Computed values

crystal & symmetry & system & theory & remark & result \\
\hline
Hg3ZnTe4 & I-42m & Cu substituting for Hg (site 1 of 2), 1 in 12 & DFT (PBEsol) & - & substitution energy E_sub 0.50 eV \\
Hf2TaMoSi2 & Pmc21 & neutral Mo-on-Hf antisite (9-fold site), 24-atom cell, from the pure elements & PET-OMAD-S (machine-learned potential) & - & formation energy 1.59 eV \\
La2Ni4GaSi3 & #115 & neutral Va(Si) center (4-fold site), 30-atom cell & AM05 & - & mean density of states in a window of roughly ±0.4 eV centred on EF 0.782 states/eV per atom \\
Ni2CuIn(100) slab & #139 & 3.8 Å film & MS1 & - & work function Φ 4.46 eV \\
Mg4Ag3Ge & R-3m & (11-20) surface, 11.6 Å film & hybrid DFT (HSE06) & - & calculated band gap Eg 0.00 eV \\
Mg2Hg2ZnS5 & Cm & neutral Hg-on-S antisite (next to 1 Hg and 3 Mg), 30-atom cell, from the pure elements & DFT (PBEsol) & doubtful: two programs disagree under PBEsol & formation energy 3.49 eV \\
SrCa2N2 & #164 & Si(N) center, 1 in 12 & hybrid DFT (HSE06) & doubtful: the run may have ended in a false, metastable or unconverged electronic or spin state & calculated largest eigenvalue gap in the neighborhood of the Fermi level 1.030 eV \\
B11 TiAu & - & Mg(Ti) center, 1 in 16 & DFT (r2SCAN) & - & substitution energy E_sub 0.80 eV \\
InGaS3 & #169 & Hf(In) center, 1 in 6 & DFT (LDA) & doubtful: it includes the strain energy of another functional's geometry & substitution energy E_sub -1.25 eV \\
ZrPd2Ag & #123 & - & vdW-DF-cx & doubtful: it includes the strain energy of another functional's geometry & ΔEf -0.52 eV/atom \\
Sr4BiTe2Br(100) slab & #139 & 6.6 Å film & hybrid DFT (HSE06) & - & electron affinity χ 2.16 eV \\
ordered MoSe0.5Te1.5 & #8 & 2D sheet, 2 layers & r²SCAN+rVV10 & - & cleavage energy Ecl 0.38 J m⁻² \\
Pd2AuZn & #225 & - & DFT (r2SCAN) & - & ΔEf -0.35 eV/atom \\
molybdenum phosphide & #156 & Al(Mo) center, 1 in 18 & DFT (PBEsol) & - & substitution energy E_sub 2.40 eV \\
LaSc2Ga2 & I4/mmm & - & DFT (PBEsol) & - & mean density of states in a window of roughly ±0.4 eV centred on EF 1.033 states/eV per atom \\
WMoCr(11-20) slab & #156 & 8.6 Å film & DFT (r2SCAN) & - & nearest-neighbor distance averaged over all atoms 2.555 Å; distance between the top and bottom atomic planes of the slab 6.492 Å; closest atom–atom distance 2.496 Å \\
Mg3TaIr4 & #123 & neutral Va(Ta) center, 32-atom cell, from the pure elements & DFT (r2SCAN) & - & formation energy 5.97 eV \\
Cs2PbSbH & #11 & - & DFT (r2SCAN) & - & closest atom–atom distance 1.932 Å \\
ordered LaPt2Sn0.5Si1.5 & #115 & neutral Pt(La) center, 30-atom cell & DFT (r2SCAN) & - & mean density of states in a window of roughly ±0.4 eV centred on EF 0.424 states/eV per atom \\
BaLa2Co(11-20) slab & #160 & 4.1 Å film & DFT (r2SCAN) & - & surface formation energy 0.46 J m⁻² \\
Pd2In3 & P-3m1 & Mn substituting for Pd, 1 in 12 & hybrid DFT (HSE06) & - & substitution energy E_sub 1.73 eV \\
AgInTe2 & I-42d & Br substituting for Te, 1 in 16 & DFT (LDA) & doubtful: it includes the strain energy of another functional's geometry & substitution energy E_sub -0.19 eV \\
Ag3Zn4Al4(100) slab & #2 & 9.4 Å film & DFT (PBEsol) & - & work function Φ 4.34 eV \\
ordered Zr0.4Ti0.6N(010) slab & #71 & 8.8 Å film & HISS & - & work function Φ 2.23 eV \\